Calculated properties

When the recoil ejection of Ni from the surface of bare NiSi(010), in the setting Pnma, whose b is the shortest axis (kick along the outward normal to the Ni atom, which has 3 Ni-Ni and 4 Ni-Si bonds to the surface and lies 0.03 Å below the highest atom, 1.13 nm² cell at 0 K) is calculated with r2SCAN molecular dynamics (remark: not checked against measurements), the threshold recoil energy is 7.44 eV and the ratio of threshold recoil energy to frozen-atom removal energy is 1.25.

When the recoil ejection of AlF from the surface of AlN(10-10):F,H (F on each top Al, H on each top N) (kick along the outward normal to the group AlF as a whole, which has 3 Al-N bonds to the surface and whose Al lies 1.56 Å below the highest atom, 0.93 nm² cell at 0 K) is calculated with r2SCAN molecular dynamics (remark: not checked against measurements; the threshold for a recoil of one of its atoms alone could be quite different), the threshold recoil energy is 14.4 eV and the ratio of threshold recoil energy to frozen-atom removal energy is 1.55.

When the recoil ejection of HfBr from the surface of initially clean amorphous HfO2 in which O is replaced by 2 Br, 2.5 per square nanometre (kick along the outward normal to the group HfBr as a whole with ligands that it shared with its neighbours, which has 3 Hf-O, 3 Hf-Br and 1 Br-Hf bonds to the surface and whose Hf lies 1.62 Å below the highest atom, 1.19 nm² cell at 0 K) is calculated with r2SCAN molecular dynamics (remark: not checked against measurements; it passes close to another atom; a learned potential made the glass; the threshold for a recoil of one of its atoms alone could be quite different), the ejection threshold energy, Hf leaving as HfBr4 is 19.9 eV.

When the recoil ejection of ZnF from the surface of rearranged form of fluorinated wurtzite ZnO(10-10), with F (kick along the outward normal to the group ZnF as a whole with ligands that it shared with its neighbours, which has 3 Zn-F, 1 Zn-O and 1 F-Zn bonds to the surface and whose Zn lies 1.34 Å below the highest atom, 1.34 nm² cell at 0 K) is calculated with r2SCAN molecular dynamics (remark: not checked against measurements; may be off, as the trajectory didn't conserve energy well; it passes close to another atom; the threshold for a recoil of one of its atoms alone could be quite different), the ejection threshold energy, Zn leaving as ZnF2 is 6.03 eV.

When the recoil ejection of AlCl from the surface of (100)-oriented aluminum with 3.1 × 10¹⁴ chlorine atoms/cm² added to its bare surface (kick along the outward normal to the group fragment of 1 Al and 1 Cl as a whole with ligands that it shared with its neighbours, which has 6 Al-Al and 1 Cl-Al bonds to the surface and whose Al lies 3.98 Å below the highest atom, 1.27 nm² cell at 0 K) is calculated with r2SCAN molecular dynamics (remark: this method missed its lab check on differences between elements' cohesive energies; the threshold for a recoil of one of its atoms alone could be quite different), the threshold recoil energy is 4.24 eV and the ratio of threshold recoil energy to frozen-atom removal energy is 1.28.

When the recoil ejection of Cl from the surface of initially clean Ge(100)-p(2×2) (asymmetric dimers) with 4.7 HCl/nm² added (kick along the outward normal to the Cl atom, which has 1 Cl-Ge bond to the surface and is outermost, 1.28 nm² cell at 0 K) is calculated with r2SCAN molecular dynamics (remark: this method missed its lab check on differences between elements' cohesive energies), the threshold recoil energy is 4.06 eV and the ratio of threshold recoil energy to frozen-atom removal energy is 1.10.

We ran r2SCAN molecular dynamics on the recoil ejection of WO from the surface of WO3(001) (monoclinic, clean surface) (kick along the outward normal to the group WO as a whole, which has 5 W-O bonds to the surface and whose W lies 1.65 Å below the highest atom, 1.08 nm² cell at 0 K) (remark: not checked against measurements; may be off, as the trajectory didn't conserve energy well; the threshold for a recoil of one of its atoms alone could be quite different) and found that its ejection threshold energy, W leaving as WO3 is 13.2 eV.

When the recoil ejection of MgF from the surface of MgO(100), initially bare, with O swapped for 2 F at 0.7 nm⁻² (kick along the outward normal to the group MgF as a whole with ligands that it shared with its neighbours, which has 4 Mg-O, 1 Mg-F and 1 F-Mg bonds to the surface and whose Mg lies 1.41 Å below the highest atom, 1.41 nm² cell at 0 K) is calculated with r2SCAN molecular dynamics (remark: not checked against measurements; the threshold for a recoil of one of its atoms alone could be quite different), the threshold recoil energy is 11.4 eV and the ratio of threshold recoil energy to frozen-atom removal energy is 1.25.